{"compound": "TiNb₂Si₂", "space_group": "P4/mbm, tetragonal", "system": "substitutional Ge impurity at the Si site, substitution level 1/12", "method": "optB88-vdW", "remark": "doubtful: it includes the strain energy of another functional's geometry", "substitutional energy [eV]": 0.51}
{"compound": "W2Mo2S5Te3", "space_group": "P3m1", "system": "neutral W vacancy (next to 3 S and 3 Te), 48-atom cell, from the pure elements", "method": "MS1", "remark": "doubtful: it includes the strain energy of another functional's geometry", "formation energy [eV]": 3.29}
{"compound": "Y2Sc4Ge3O2", "space_group": "I4/mmm", "system": "neutral Ge vacancy (8-fold site), 33-atom cell", "method": "r2SCAN+rVV10", "density of states N(E) averaged over approximately E_F ± 0.4 eV [states/eV per atom]": 0.602}
{"compound": "Rh₃Ni", "space_group": "Pm3̄m, cubic", "system": "(111) surface, 6.4 Å thick", "method": "DFT (PBEsol)", "surface energy [J/m^2]": 2.24}